Calculated properties

At the PW6B95-D3(BJ)//ωB97X-D3(BJ) level, the gas-phase Ir(hfac)(CO)2 + H2O oxidative addition yielding IrH(hfac)(OH)(CO)2 (hfac: hexafluoroacetylacetonate) (remark: the same calculation in ωB97M-V missed its lab check on transition metals' reaction enthalpies) shows a reaction enthalpy at 298 K of 47.3 kJ/mol.

At the DD-RSH-CAM level, a lithium atom occupying an aluminum lattice site in ordered In0.25Al0.75As (No. 215) (alloy with an ordered atomic arrangement) (remark: may be too deep; not converged with the cell's size) shows a zero phonon line (electron capture at charge -1) of 1.57 eV, a relaxation energy (electron capture at charge -1) of 0.30 eV, a mean phonon energy (electron capture at charge -1) of 30 meV, a lower bound on the Huang Rhys factor (electron capture at charge -1) of 10.0, a classical barrier to nonradiative capture (electron capture at charge -1) of 1.33 eV and an emission peak if radiative (electron capture at charge -1) of 1.27 eV.

At the PBEsol level, Li at the Cu/TiN coincidence phase boundary with (111) planes facing each other and N-terminated TiN (one impurity atom per 0.66 nm², near-coincidence match of 4:3 surface cells, in-plane rotation 30°, misfit accommodated by straining TiN -2.4% and -2.4%) (remark: the same calculation in r2SCAN missed its lab check; an idealized interface, with no sites tried inside the TiN) shows a Rice-Wang change in the work of separation per solute atom (negative if embrittling) (solute on the Cu fracture surface) of 0.25 eV.

At the HSE06 level, the Cl-decorated Si dangling-bond defect (two Si-Si back bonds, one Si-O back bond) close to the Si(001)-HfSiO4 interface (0.6 Å into the silicon from its lower (001) interface with HfSiO4 (interface 2)) (remark: one site in one model; the site was built around H, so may be tight; a lower structure may be missing; not checked against measurements) shows a binding energy (positive if bound) relative to a free Cl atom (charge 0 before and after) of 3.62 eV, a binding energy (positive if bound) relative to a free Cl atom (Fermi level at the VBM of Si) of 3.25 eV, a binding energy (positive if bound) relative to a free Cl atom (Fermi level at mid-gap of Si) of 3.62 eV and a binding energy (positive if bound) relative to a free Cl atom (Fermi level at the CBM of Si) of 3.62 eV.

At the r2SCAN+rVV10 level, the etch step (*Ge)Ge(OH)3 + HF(g) → *GeH + GeF(OH)3(g) (HF breaking the last Ge-Ge back bond; once the site has reacted with 2 H2O) on H-terminated Ge(100)-(2×1) (one H per dimer atom) (cell area 1.28 nm²) (remark: not checked against measurements) shows an adsorption energy before reaction (negative if bound) of -0.63 eV.

At the ωB97X-D3(BJ) level, the transition state of the gas-phase silylation Ti(N(CH3)2)4 + SiH2Cl2 → Ti(N(CH3)2)3(SiHCl2) + HN(CH3)2 (singlet path, step 1 of 2) shows a magnitude of the imaginary frequency of 1183 cm-1 and a total Hirshfeld charge on the first reactant's atoms of 0.32 e.

At the LDA level, tetragonal (P42/nmc) HfO2 with Mg on 3.12% of the cation sites, compensating vacancies on 1.56% of the O sites and uncompensated vacancies on 1.56% of the O sites (stress-free, one quasi-random Hf31MgO62 cell) (remark: not checked against measurements; the tetragonal cell is distorted, and is tetragonal only on average) shows a calculated band gap (counting any defect levels) of 1.3 eV.

At the r2SCAN level, substitutional Mn on Al sites at the IrAl(110)/TaN(0001) interface (WC-type TaN, Ta-terminated) (one impurity atom per 1.14 nm², near-coincidence match of 9:16 surface cells, in-plane rotation 5.9°, misfit accommodated by straining TaN -0.4% and -4.2%) (remark: not checked against measurements; an idealized interface, with no sites tried inside the TaN; the host has moments that may be an artifact; the conductor would break within itself first) shows a free-surface segregation energy from a substitutional site in bulk IrAl (negative if bound) (solute on the IrAl fracture surface) of 0.45 eV.